Calculated properties

indium phosphide (F$\bar{4}$3m, #216), Sb_P substitutional defect at a 30° Shockley partial with In core, Burgers vector 1/6⟨112⟩, line along ⟨110⟩, glide plane (111), core structure: glide set, with its core atoms paired along the line, one defect per 16.7 Å of line by DFT (r2SCAN) -> shortest interatomic distance to Sb at the core in charge state 0 2.75 Å, net atomic charge of Sb at the dislocation core from Löwdin population analysis, charge state 0 -0.03 e, separation between the most favourable binding site and the centre of the dislocation core in charge state 0 3.6 Å, excess Voronoi volume, in the undecorated dislocation core, of the lowest-energy site for defect charge 0 3.9 %
Nb (Im-3m), Sb on Nb's site at the 1/2⟨111⟩ edge dislocation, Burgers vector 1/2⟨111⟩, line along ⟨112⟩, glide plane (110), one defect per 8.0 Å of line by DFT (PBEsol) -> distance between Sb and its closest neighboring atom in the bulk 2.90 Å, q_Löwdin(Sb), bulk -0.02 e